First-principles data

Within r²SCAN+rVV10, a sheet of MoO2Cl2 (Cc) (1 layer) (remark: doubtful) is found to have a hole mass (harmonic mean over directions) of 2.018 m_e. Within vdW-DF-C09, the (110) surface of AuSnBi (F-43m) (7.2 Å film) (remark: doubtful: the k-mesh, or the interpolation on it, may be too coarse) is found to have a work function of 4.23 eV.